Calculated properties

1. ordered Si0.5Ge0.5 in P63/mmc: PW91 N(E) within ~0.2 eV of E_F 0.371 states/eV per atom
2. CuNi in P-6m2, at 7.5 GPa: LDA (VWN) (remark: doubtful) N(E) within ~0.2 eV of E_F 0.841 states/eV per atom, largest local spin magnetic moment μ_spin 0.000 μ_B
3. dhcp aluminum, started as P63/mmc: PW91 N(E) within ~0.2 eV of E_F 0.398 states/eV per atom, average Fermi velocity 13.04 10⁵ m/s
4. rutile-type tungsten dioxide, on the lattice of IrO2: WC N(E) within ~0.2 eV of E_F 0.867 states/eV per atom
5. NbMo2C3 in P-62m, at 10 GPa: r2SCAN+rVV10 N(E) within ~0.2 eV of E_F 0.341 states/eV per atom
6. MoVS4 in P-6m2: PBEsol N(E) within ~0.2 eV of E_F 0.327 states/eV per atom, spin polarization near E_F -34.56 %, largest local spin magnetic moment μ_spin 0.599 μ_B
7. L12 Pt3Ni in Pm-3m: LDA (remark: not the ground state) N(E) within ~0.2 eV of E_F 1.631 states/eV per atom, spin polarization near E_F -34.63 %, largest local spin magnetic moment μ_spin 0.515 μ_B
8. PdAu3Ag in P3m1: rev-vdW-DF2 N(E) within ~0.2 eV of E_F 0.327 states/eV per atom